formula & theory & remark & ΔH_rxn at 298 K [kJ/mol] & entropy of reaction at 298 K and 1 bar [J/(mol K)] \\
\hline
gas-phase reaction BH2N(C(CH3)(NCH3))(CH3) → BHN(C(CH3)(NCH3))(CH3) + H & PBE0-D3(BJ) & not checked against measurements & 342.9 & 113 \\